First-principles data

a parallel bilayer of WSi2N4 midway between AbBcBbA BcCaCcB and AbBcBbA CaAbAaC stacking (sites lettered from the bottom, anions in capitals, in an applied vertical field D/ε0, positive upward, atoms held fixed) was studied in r2SCAN+rVV10 (remark: not checked against measurements), where its energy relative to AbBcBbA BcCaCcB stacking at 2 V/nm equals 13.77 meV per unit cell.